Calculated properties

crystal, symmetry, case, theory, remark, formation energy [eV]
cobalt triantimonide skutterudite, -, "neutral antisite Co on the Sb sublattice (Co_Sb), cobalt-rich, 32 atoms/cell", GGA-PBE, -, 2.62
gallium aluminum arsenide (Ga₅AlAs₆), R3, "neutral antisite As on the Ga sublattice (As_Ga) (site 3 of 3), 48-atom supercell, elemental reference states", MACE-MPA-0 (machine-learned potential), -, 1.49
WMoS₃Se, P3m1, "neutral Se vacancy (V_Se), 24-atom supercell, elemental reference states", GGA-PBE, doubtful: it includes the strain energy of another functional's geometry, 2.23
MoSiC₂, P4̄m2, "neutral antisite C on the Si sublattice (C_Si), biaxially strained by +1% in the (001) plane (ordered-cell indices), supercell of 32 atoms, chemical potentials of the pure elements", PET-MAD-S 1.6 (machine-learned potential), -, 3.55
strontium digallide, P6/mmm, "neutral Sr vacancy (V_Sr), gallium-rich, 24 atoms/cell", GGA-PBEsol, doubtful, 1.78
Al2CO, P-6m2, "neutral Al vacancy (next to 3 C and 2 O), 32-atom cell, from the pure elements", r²SCAN, -, 6.00
hafnium zirconium titanium nitride (HfZrTi₂N₄), C2/m, "neutral Hf vacancy (V_Hf), 32-atom supercell, elemental reference states", GGA-PBEsol, -, 2.80
Al3As2Sb, I-4m2, "neutral Al-on-As antisite, 30-atom cell, from the pure elements", GGA-PBEsol, -, 3.34